DFT results

When Ir4Er3Ge13 in Pm-3n, no. 223 is calculated with r²SCAN, the formation energy is -0.5 eV/atom.

When NpRbSeS in R3m, no. 160 is calculated with r²SCAN+rVV10, the formation energy is -1.8 eV/atom.

When TiCs2Se3 in C2/m, no. 12 is calculated with r²SCAN+rVV10, the formation energy is -1.5 eV/atom.

We ran r²SCAN on TcAg6F12 in R-3, no. 148 and found that its formation energy is -1.6 eV/atom.

We ran r²SCAN on Gd3Ru2Ge3 in Cmcm and found that its formation energy is -0.8 eV/atom.

When Ga2Pd5YLa in P4/mmm, no. 123 is calculated with r²SCAN, the formation energy is -0.8 eV/atom.

We ran r²SCAN on CuLa5 in C2/m, no. 12 and found that its formation energy is 0.0 eV/atom.

When HfAgTlS3 in P21/m, no. 11 is calculated with r²SCAN, the formation energy is -1.1 eV/atom.

We ran r²SCAN on KLi3GeO4 in P-1 and found that its formation energy is -2.1 eV/atom.

When Ag5MgCa12 in Immm, no. 71 is calculated with r²SCAN, the formation energy is -0.2 eV/atom.

When Ba2Cu2FeF12 in P-1 is calculated with r²SCAN+U, the formation energy is -2.9 eV/atom.

When TaZrBa2O6 in Fm-3m, no. 225 is calculated with r²SCAN, the formation energy is -3.4 eV/atom.